DFT results

Ga2AlAs3 (space group I-4m2), +2.4% (001) biaxial strain, out-of-plane dimension fixed by GFN1-xTB (tight binding) → lowest ω_opt(Γ) (< 0 if imaginary) 62.58 cm-1